Crystal; Space group; Theory; Remark; Top optical phonon [cm⁻¹]
Sc4Ge2N; I4/mmm, no. 139; PET-OMat-S (machine-learned potential); without LO-TO splitting; 567
MnFe2PtNi4; P4/mmm; PBEsol; without LO-TO splitting; 291
MgNiGa5; P4/mmm; SevenNet-0 (machine-learned potential); without LO-TO splitting; 227
Al3GaN3Sb; Cm, no. 8; MACE-MPA-0 (machine-learned potential); "doubtful: it relaxed to a cell whose proportions differ from the given one's by over 8%; without LO-TO splitting"; 793